First-principles data

* an O vacancy near the interface of amorphous La2O3 on amorphous SiO2, 3.3 Å into the amorphous SiO2 from interface 1, at a site bonded to 2 Si: TASK (remark: one site in one model; not converged with the cell's size; the same calculation in HSE06 missed its lab check) (0/-2) charge transition level above the VBM of amorphous La₂O₃ 3.36 eV
* H interstitial near the amorphous La₂O₃/amorphous HfO₂ interface, distance to interface 1 = 2.6 Å, in a-HfO₂, CN(O) = 1 at q = +1, CN(Hf) = 1 and CN(La) = 2 at q = -1: TASK (remark: one site in one model; a metastable level in HSE06; the H stays a proton, with its electrons on the stack's own atoms; not converged with the cell's size; a charge may be bound only by the small cell; the same calculation in HSE06 missed its lab check) (+1/0) charge transition level above the VBM of amorphous La₂O₃ 3.90 eV